Task: estimate the hybrid DFT (HSE06) result for a substitutional magnesium impurity at the aluminum site adjacent to an interstitial hydrogen atom in AlN (charge -1, spin 1/2, about Cs symmetry, nucleus: Al with 4 N at 1.87 to 1.92 Å and 1 H at 1.97 Å, 1.97 Å from the atom with the most spin, mean of 2 alike) (remark: this charge is never the stable one; the isotropic part lacks core polarization).
Answer: isotropic component of the aluminum-27 hyperfine interaction -13.6 MHz and axial part b of the aluminum-27 hyperfine interaction (A∥ = A_iso + 2b) 1.40 MHz

Q: What does PBEsol on HSE06 geometries give for a substitutional carbon impurity at the aluminum site adjacent to a substitutional calcium impurity at the aluminum site in α-Al2O3 (R-3c) (charge -3, spin 1/2, about C1 symmetry, nucleus: Al with 3 O at 1.77 to 1.86 Å and 1 C at 2.04 Å, 2.04 Å from the atom with the most spin) (remark: the isotropic part lacks core polarization)?
A: The isotropic component of the aluminum-27 hyperfine interaction is 29.3 MHz and the axial part b of the aluminum-27 hyperfine interaction (A∥ = A_iso + 2b) is 3.63 MHz.